r2SCAN+rVV10 gives the etch step HCl(g) → Cl (on 3 Ti) + H (on 3 Ti) (HCl breaking its H-Cl bond) on bare TiN(111), ending in Ti (0.93 nm² cell) (remark: not checked against measurements; no saddle was found; r2SCAN+rVV10's magnetism here may be an artefact) an activation barrier (from the start of the path) of 0.00 eV.
r2SCAN+rVV10 gives the reaction O-H* + TiCp(OMe)3 → O-Ti(C5H5)(OMe)2* + MeOH (first ligand exchange) on (101)-oriented alpha-cristobalite SiO2 with a silanol number of 4.9 OH/nm2 (all single silanols) (A_cell = 1.63 nm²) a Hirshfeld charge of the reacting Ti atom (at the transition state) of 0.92 e, a highest occupied level of the slab (after the step, with any gaseous product gone, relative to vacuum) of -6.35 eV, a lowest unoccupied level of the slab (after the step, with any gaseous product gone, relative to vacuum) of -2.30 eV and a change in the cell's outward dipole (after the step, with any gaseous product gone, from the surface before the step) of 0.75 e Å.
ωB97X-D3(BJ) gives the reactant complex of the gas-phase ligand exchange Al(C2H5)(CH3)Cl + Zn(C2H5)2 → Al(C2H5)2Cl + Zn(C2H5)(CH3) (singlet) an entropy at 298 K and 1 bar relative to the separated reactants of -194.0 J/(mol K), a Cl-Zn distance (additional bond between the two reactants) of 2.34 Å, a Cl-Zn Mayer bond order (additional bond between the two reactants) of 0.60 and a total Hirshfeld charge on the first reactant's atoms of -0.16 e.
HSE06-D3//r2SCAN+rVV10 predicts that BCl3 adsorbed on Ge(111), with one Cl on each top Ge atom (coverage 0.80 per nm², intact) (remark: not checked against measurements) has an adsorption energy (negative if bound) of -0.31 eV.
HSE06 predicts that interstitial Hf (Hf_i) diffusion in α-quartz GeO2 (space group P3_121) (path: the lowest for long-range travel along one line, charge +4) (remark: a rival form or path lies close; not checked against measurements) has a migration volume (positive if pressure raises the barrier) of 10.4 Å³, a slope of the migration barrier with tensile biaxial strain in the (001) plane of -86 meV/%, a slope of the migration barrier with tensile strain under uniaxial stress along [100] (minimum over orientations) of -54 meV/% and a slope of the migration barrier with tensile strain under uniaxial stress along [100] (maximum over orientations) of -3 meV/%.
ωB97M-V//ωB97X-D3(BJ) predicts that the unimolecular decomposition of the isolated, weakly bound Cr(C2H4)(CO)5⁻ complex to Cr(C2H4)(CO)4⁻ and CO (remark: not checked against measurements) has a dissociation energy at 0 K of 0.78 eV.
r²SCAN gives an O atom (bonded to 3 Ga; 2.55 Å from the defect) at an O vacancy (charge 0; the missing O was bonded to 2 Ga and 1 Zn; nearest metals Ga at 1.6 Å, Zn at 1.8 Å, Ga at 2.3 Å, Ga at 2.5 Å and Zn at 3.4 Å) in amorphous GaZnO_x (Ga/Zn = 2/1) (remark: not checked against measurements; a learned potential made the glass; with the core hole its sign may differ) an initial-state O 1s binding-energy shift (relative to its element's mean in the defect-free film) of 0.48 eV and an initial-state O 1s binding-energy shift (relative to the same atom without the defect) of 0.00 eV.
G0W0@ωB97X-D3(BJ)//ωB97X-D3(BJ) gives gaseous Fe(NO)2 (name: dinitrosyliron) (remark: not checked against measurements; spin-contaminated) a binding energy of occupied level 1 (counted from the highest, with levels of like energy grouped) of 8.6 eV, a binding energy of occupied level 2 (counted from the highest, with levels of like energy grouped) of 8.8 eV, a binding energy of occupied level 3 (counted from the highest, with levels of like energy grouped) of 9.7 eV, a binding energy of occupied level 4 (counted from the highest, with levels of like energy grouped) of 11.0 eV, a binding energy of occupied level 5 (counted from the highest, with levels of like energy grouped) of 11.1 eV and a binding energy of occupied level 6 (counted from the highest, with levels of like energy grouped) of 11.8 eV.
rev-vdW-DF2 gives cyclo[CCHCH2CHCHCHCHCH](ads) → cyclo[CCCH2CHCHCHCHCH](ads) + H(ads) over Al/Cu-terminated θ-CuAl2(101) (remark: this method missed its lab check) an activation barrier from the adsorbed reactant of 1.13 eV.
r²SCAN gives one Ar atom captured by the Ta monovacancy in hexagonal TaN (space group P-6m2) (Ar coordinated by 6 N and 8 Ta) a vibrational energy ħω of Ar in the fixed host (lowest of three modes) of 32 meV, a vibrational energy ħω of Ar in the fixed host (middle of three modes) of 32 meV and a vibrational energy ħω of Ar in the fixed host (highest of three modes) of 42 meV.
DD-PBE0 gives self-trapped holes (a peroxide at charge +2) in amorphous Ga-Zn oxide (Ga:Zn = 1:2) (mean value for sites at the upper edge of the valence band) (remark: a learned potential made the glass; not checked against measurements, and a related check on crystals missed) a transition level below conduction band (+2/0) of 2.68 eV and a transition level above valence band (+2/0) of 1.27 eV.
PBEsol on r2SCAN geometries predicts that Re at an Ti site in a-Ti38B25N37 (site average) (remark: not checked against measurements; a learned potential made the glass; the electronic state varies in some hops; sites were chosen for an easy hop of the host's atom) has a barrier to hop into a neighbouring Ti vacancy of 2.29 eV and an activation energy of the vacancy hop relative to Ti's own (barrier difference less binding) of 1.19 eV.
r²SCAN predicts that palladium at the Σ11 (332)[1-10] symmetric tilt boundary of body-centered cubic Mo (one solute per 0.93 nm² of GB, occupying the most loosely packed Mo site) (remark: this method missed its lab check) has a segregation energy from a substitutional site in bulk Mo (negative if bound) of -0.81 eV.
r²SCAN predicts that interstitial Pd (Pd_i) diffusion in cubic Mo3Si (space group Pm-3n) has a Bader charge of Pd (at the transition state) of -1.32 e, a magnetic moment of Pd (at the transition state) of 0 μB, a relaxation volume (at the transition state) of 25.4 Å³, a shortest Pd-Si distance (at the transition state) of 2.04 Å and a shortest Pd-Mo distance (at the transition state) of 2.32 Å.
RPBE gives Sn diffusion along the coincidence interface of Cu(111) with bcc Ta(110) (commensurate 14:10 supercell, rotated 10.2°, with Ta strained 3.1%/-2.7%) (remark: the same calculation in r2SCAN missed its lab check; an idealized interface) a segregation energy from its most stable site in bulk Cu (negative if bound) of -0.45 eV.
DD-RSH-CAM predicts that the point defect Gd_Hf in zircon-type HfSiO4 (remark: a lower state may be missing; a charge may not be stable; this method missed its lab check on levels) has an emission width at 300 K (electron capture at charge 0) of 0.82 eV.